Simulation summary

| crystal | system | method | remark | ΔE_seg,FS from substitutional bulk Cu, minimum-energy site on either fracture surface, negative if bound [eV] |
|---|---|---|---|---|
| Br at the Σ3 (111)[1-10] symmetric tilt grain boundary in fcc Cu | one solute atom per 0.66 nm² | r²SCAN | not checked against measurements | -4.23 |